DFT results

According to rev-vdW-DF2, C3BrN in P21/m (at 3 GPa) (remark: doubtful) has an orientationally averaged effective hole mass (harmonic average) of 1.058 m_0.
According to GFN1-xTB (tight binding), Ag5FI4 in I4/mmm has a volume of 28.1 A^3/atom.
At the MACE-MPA-0 (machine-learned potential) level, TiRuNiSi3 in Pm (remark: without LO-TO splitting) shows a highest phonon wavenumber at q = 0 (without LO–TO splitting) of 387 cm⁻¹.
According to MS2, InGa2NAsP in Cm (remark: doubtful: it includes the strain energy of another functional's geometry) has an energy relative to the Pm ordering with 67% unlike pairs of 5.406 meV/atom.
At the r2SCAN level, Co10Au2In3Bi in Pmmm shows a ΔE_f of 0.27 eV/atom.
According to PBEsol, Fe2Mn in Immm (remark: not the ground state; doubtful) has a Hill-averaged Poisson ratio of 0.196, a longitudinal sound velocity v_l (polycrystalline) of 6.628 km s⁻¹, a transverse wave speed c_T in a polycrystalline solid of 4.075 km s⁻¹ and a Debye temperature Θ_D from the average sound velocity of 614.6 K.
At the PBEsol level, FeRhPtAu5 in Pmm2 shows a density of states N(E) averaged over approximately E_F ± 0.2 eV of 0.652 states/eV per atom, a spin polarization near E_F of -39.89 %, a G_VRH of 40.06 GPa, a VRH-averaged elastic modulus E of 112.4 GPa, a maximum spin magnetic moment on a single atom of 3.218 μB and a Hill-averaged Poisson ratio of 0.403.
According to PBEsol, CrAsSiO in Pmmn (parallel magnetic moments) has a spin polarization near E_F of 4.59 % and a maximum spin magnetic moment on a single atom of 3.413 μB.